Task: estimate the r2SCAN+rVV10 result for orthorhombic V4SiAs4 (Pmmn).
Answer: ΔHf -0.5 eV/atom

Q: What does r²SCAN give for ZrTiWMn3 (P63mc)?
A: The ΔHf is -0.1 eV/atom.